orthorhombic MnNiSi was studied in DFT-r2SCAN, where its volumetric mass density equals 6.56 g cm⁻³, its ΔE vs. competing phases equals -70 meV atom⁻¹, its cohesive energy equals 4.71 eV/atom and its Fermi-level density of states equals 0.24 per eV per atom.
N₁₂P₆SZn₄ (#217) was studied in DFT-r2SCAN, where its net spin moment equals 0.00 μ_B/atom.